First-principles data

* Hf3Fe (#62): DFT-r2SCAN volume 19.2 Å³ per atom
* A15 Cr3Pt (Pm-3n), +1.5% biaxial strain in the (111) plane: rSCAN calculated band gap 0.00 eV
* Sc5Co4Ga (#123): DFT-r2SCAN density of states within about 0.2 eV of the Fermi level 0.367 states/eV per atom, spin polarisation near the Fermi level 14.68 %, largest spin moment on one atom 1.167 μB
* FeCo4Sn (C2/m): MACE-MPA-0 (machine-learned potential) (remark: without LO-TO splitting) highest zone-center phonon 222 cm⁻¹
* Cs2NbBr6 (C2/m): DFT-r2SCAN volume 35.5 Å³ per atom
* Ba2PdS (#227): DFT-HSE06 formation energy -1.39 eV per atom
* NbV2Si (#40), biaxial ε∥ = +0.5%, (100) plane: DFT-HSE06 volume 14.0 Å³ per atom
* Ca2LaInS4 (#10): DFT-r2SCAN shortest distance from In to its first shell of neighbours 3.031 Å, longest distance from In to its first shell of neighbours 3.097 Å
* BeCu2SiTe4 (I-42m): DFT-r2SCAN electron effective mass 0.26 electron masses
* HfNb2Ga4 (#71): DFT-r2SCAN density of states within about 0.2 eV of the Fermi level 0.244 states/eV per atom
* LaYFe2CSi2 (Cm), -1.2% uniaxial strain along [010]: DFT-r2SCAN longest distance from C to its first shell of neighbours 1.784 Å, mean transverse strain 0.458 %
* Pb3SnHf2O9 (P4/mmm), at 1.5 GPa: mBJ electron effective mass 0.36 electron masses
* BaSr2FeO5 (#71), ferromagnetically ordered: SCAN+rVV10 (remark: doubtful: the k-mesh, or the interpolation on it, may be too coarse) magnetic moment 0.31 μB per atom
* WGa12 (#204): AM05 formation energy -0.04 eV per atom
* Li2MnGeSe4 (#121), 120° spin-spiral state: DFT-HSE06 calculated band gap 2.38 eV
* B2NAs (#156): r²SCAN+rVV10 density of states within about 0.4 eV of the Fermi level 0.188 states/eV per atom